triclinic CuO4W, Nb-for-W substitution, substituted fraction x = 1/4 by PBE0-1/3 (remark: not the ground state) -> calculated energy gap between occupied and unoccupied states 2.788 eV, total spin moment m_s of the cell 3 μ_B, largest on-site spin moment 0.817 μ_B
trigonal In6MgSn2 in P-3m1, (10-10)-oriented surface, film 9.0 angstroms in thickness by DFT (LDA) -> WF 4.10 eV